Calculated properties

| Formula | Space group | Case | Functional | Remark | Formation energy from the elements [eV per atom] | experiment |
|---|---|---|---|---|---|---|
| monoclinic Ag1 Ba1 Sb1 Se3 | P2$_{1}$/m | - | PET-OMat-S+D3(BJ) (machine-learned potential) | - | -0.8 | - |
| monoclinic Al2 As1 Ga1 Sb2 | Cm | - | r²SCAN | - | -0.3 | - |
| monoclinic Br6 Mn1 V2 | C2/m | - | HSE | not the ground state; doubtful: it includes the strain energy of another functional's geometry | -1.5 | - |
| orthorhombic Cu2 In1 Pd3 | Cmmm | - | r²SCAN | - | -0.3 | - |
| tetragonal Mg3 Sc1 Y2 | P4/mmm | - | GGA-PBEsol | - | -0.1 | - |
| cubic Bi4 Co3 Ni1 Zr4 | P$\bar{4}$3m | - | GGA-PBEsol | - | -0.5 | - |
| hexagonal Hg1 P2 | P6$_{3}$/mmc | - | TM | doubtful: it includes the strain energy of another functional's geometry | 0.0 | - |
| monoclinic Se6 Sn5 | C2/m | - | SevenNet-l3i5 (machine-learned potential) | - | -0.4 | - |
| monoclinic Au6 Ba3 Cd2 Mg3 Zn1 | C2 | - | SevenNet-l3i5 (machine-learned potential) | - | -0.6 | - |
| W2Co3CuNi2 | C2 | - | SevenNet-0 (machine-learned potential) | doubtful: it relaxed to a cell whose proportions differ from the given one's by over 8% | 0.0 | - |
| monoclinic ordered Sn$_{0.5}$Ge$_{0.5}$Se$_{0.5}$S$_{0.5}$ | Pc | - | r2SCAN+rVV10 | - | -0.4 | - |
| tetragonal ordered Ga$_{0.6}$Al$_{0.4}$As$_{0.4}$Sb$_{0.6}$ | I$\bar{4}$m2 | - | r²SCAN | - | -0.3 | - |
| monoclinic Ge2 Ni1 Ru3 Si1 Zr2 | Pm | - | r²SCAN | - | -0.6 | - |
| monoclinic Br2 Hf1 S2 | C2/m | nanosheet, 1L | SCAN+rVV10 | - | -1.4 | - |
| Mg3Pt7 | C2/m | - | r²SCAN | - | -0.7 | - |
| MgLaGa2Al | I-4m2 | - | MACE-MPA-0 (machine-learned potential) | - | -0.5 | - |
| W7Mo5 | C2/m | - | PET-OMat-S (machine-learned potential) | - | 0.0 | - |
| monoclinic Bi3 Hf2 Sb3 | Cm | - | HSE | - | -0.2 | - |
| Cs4Ca2Cl4IBr3 | Amm2 | - | AM05 | doubtful: it includes the strain energy of another functional's geometry | -2.3 | - |
| hexagonal Co4 Cu1 | P$\bar{6}$m2 | - | MACE-MPA-0 (machine-learned potential) | - | 0.0 | - |
| alpha-PbO2-type GeO$_{2}$ | - | - | DFT-LDA | - | -2.0 | GeO2 (phase not stated): formation enthalpy = -580 kJ/mol (298 K) |
| Pt7ZnCu | P312 | - | GGA-PBEsol | - | -0.2 | - |
| tetragonal Ru2 Ta1 | I4$_{1}$/amd | - | BEEF-vdW | doubtful: it includes the strain energy of another functional's geometry | -0.2 | - |
| monoclinic Cu2 Hf1 Se4 Tl2 | C2/m | - | GGA-PBEsol | - | -0.6 | - |